Calculated properties

WMoO6 (space group P4cc), Nb substituting for W, 1 in 4 by PBEsol (remark: doubtful: the run may have ended in a false, metastable or unconverged electronic or spin state) → cell spin magnetic moment 0.002 μ_B, maximum spin magnetic moment on a single atom 0.000 μ_B
ScNbSiGe (space group Pmc21), (010) surface, 5.2 Å film by PBEsol → average nearest-neighbor distance ⟨dNN⟩ 2.533 Å, slab thickness between the outermost nuclei 4.387 Å, minimum distance between any two atoms 2.464 Å